Simulation summary

| Compound | Symmetry | Theory | C44 [GPa] | Polycrystalline Poisson's ratio ν (Hill average) | Polycrystalline longitudinal elastic wave velocity vl [km/s] | Transverse elastic wave velocity in the polycrystal [km/s] | Debye temperature (elastic) [K] |
|---|---|---|---|---|---|---|---|
| CuZnAl4 | I41/amd | SevenNet-0 (machine-learned potential) | 28.48 | 0.363 | 5.387 | 2.500 | 325.4 |